Calculated properties

## reaction HCl* → Cl* + H* on Ru/Si-terminated CsCl-type RuSi(110) precovered with 8.2 Cl per nm², cell cross-section 0.97 nm^2
optB88-vdW//rev-vdW-DF2 results
remark: not checked against measurements; the surface itself rearranges; the layer rearranges into a higher form than its reference, and a lower one may exist; the layer rearranges into a lower form than its reference; the layer has a lower arrangement that the search missed; the search may have missed a lower arrangement of the layer
ΔE_rxn (species adsorbed separately): 0.39 eV

## AlH(CH3)2I* dissociating to AlH(CH3)2* + I* on Al/Cu-terminated θ-CuAl2(101)
harmonic transition-state theory on optB88-vdW//rev-vdW-DF2 results
remark: the same calculation in rev-vdW-DF2 missed its lab check on barriers; the barrier may be far too high, as the path may not begin at the reactant's lowest pose
log10 of the site-normalized backward rate constant in s⁻¹ at unit coverages, 300 °C: 9.1

## the reaction Ru(acac)2(CO)2* → Ru(acac)(CO)2* + acac* on Al-terminated RuAl(100) precovered with 11.2 H per nm², 1.61 nm² cell, acac: acetylacetonate
rev-vdW-DF2 results
remark: this method missed its lab check on clean surfaces' barriers; any barrier to entering the layer is left out; the saddle is mainly another motion than the bond's breaking
transition-state energy referenced to the vapor-phase reactant: -4.57 eV

## solution-phase reaction H2O2 + Si(OH)3(Si(GeH3)(SiH3)2) → H2O + Si(OH)3(OSi(GeH3)(SiH3)2) (solvent: water), 1 molar in pure water, molecules treated as undissociated, explicit solvent omitted
PBE0-D3(BJ)/SMD//B3LYP-D4 results
remark: checked against only a few measurements
reaction Gibbs energy ΔrG at 25 °C: -487.5 kJ/mol